PBEsol (partly with r2SCAN force constants) + T-matrix run on zincblende boron phosphide (F-43m), As incorporated on the B sublattice, neutral (remark: not checked against measurements; rough, as its electronic state depends on the k-points) finished: resonant phonon-scattering frequency = 3.3 THz
HSE06 (partly with r2SCAN force constants) + T-matrix run on c-boron nitride, Cu interstitial, charge +1 (remark: not checked against measurements; the defect's scattering is probably a little low; a weak resonance can come from the cell's size; from a small supercell, whose images affect the defect strongly) finished: resonant phonon-scattering frequency = 3.9 THz
r2SCAN + T-matrix run on gallium nitride, Mg incorporated on the Ga sublattice, charge -1 (remark: not checked against measurements; the defect's scattering is probably a little low; a weak resonance can come from the cell's size) finished: resonant phonon-scattering frequency = 7.6 THz
r2SCAN + T-matrix run on wurtzite AlN (P63mc), vacancy on N's site, charge +1 (remark: not checked against measurements; the defect's scattering is probably a little low; a weak resonance can come from the cell's size; a lower structure may have been missed; this charge state may not be the stable one) finished: resonant phonon-scattering frequency = 5.2 THz
r2SCAN + T-matrix run on germanium, H interstitial, charge +1 (remark: not checked against measurements; rough, as an atom is too loosely held to be harmonic) finished: resonant phonon-scattering frequency = 1.9 THz
HSE06 (partly with r2SCAN force constants) + T-matrix run on cubic diamond (carbon), substitutional Ba atom, neutral (remark: not checked against measurements; from a small supercell, whose images affect the defect strongly) finished: resonant phonon-scattering frequency = 5.4 THz
PBEsol (partly with r2SCAN force constants) + T-matrix run on zinc-blende InP (F-43m), C on P's site, charge -1 (remark: not checked against measurements; the defect's scattering is probably a little low; a weak resonance can come from the cell's size) finished: resonant phonon-scattering frequency = 2.8 THz
PBEsol (partly with r2SCAN force constants) + T-matrix run on magnesium oxide, Zr incorporated on the Mg sublattice, charge +2 (remark: not checked against measurements; the defect's scattering is probably a little low; a weak resonance can come from the cell's size) finished: resonant phonon-scattering frequency = 4.9 THz